Computed values

ordered Mg0.4Cd0.4Hg0.2S [R3m, no. 160], -1.5% strain applied along the [0001] axis by DFT (PBEsol) => total energy per atom referenced to zero strain 1.144 meV per atom, uniaxial stress (tension positive) -0.974 GPa